We ran DFT (PBEsol) on MgSnO3 in R32 and found that its atomic volume is 11 Å³ per atom.
We ran SCAN on ordered W₀.₈₇₅Mo₀.₁₂₅ in C2/m, No. 12 (under biaxial strain of -2.4% in the (001) plane) and found that its electronic density of states near the Fermi level (within about 0.2 eV) is 0.435 states/eV per atom.
When As₂MnNb in P3̄m1, No. 164 (under biaxial strain of +2% in the (0001) plane) is calculated with DFT (PBEsol), the lattice constant a is 3.481 angstrom, the lattice parameter c is 6.127 angstrom, the mass per unit volume is 7.688 g/cm3, the mean nearest-neighbour distance is 2.484 angstrom, the smallest first-neighbour distance of manganese is 2.437 angstrom and the longest Mn–neighbour distance in the first coordination sphere is 2.437 angstrom.
We ran PET-OMat-S (machine-learned potential) on As₂BIn₂Sb in Imm2, No. 44 (remark: without LO-TO splitting) and found that its highest optical phonon frequency at Γ is 563 cm-1.
We ran DFT (LDA) on ordered Si₀.₂₅Sn₀.₅Ge₀.₂₅O₂ in Cmm2, No. 35 and found that its conduction-band effective mass is 0.26 m₀.
When GeRuTa in P4/nmm, No. 129 is calculated with MACE-MPA-0 (machine-learned potential), the atomic volume is 17 Å³ per atom.
We ran optB88-vdW on ordered Si₀.₇₅Ge₀.₂₅O₂ in C2, No. 5 and found that its harmonic average of the effective mass of holes over crystal directions is 2.268 m₀.
We ran DFT (r2SCAN) on AlAs₆In₅ in Cm, No. 8 (-3% axial strain in the [100] direction) and found that its longest In–neighbour distance in the first coordination sphere is 2.673 angstrom and its avg. transverse strain εT is 0.775 %.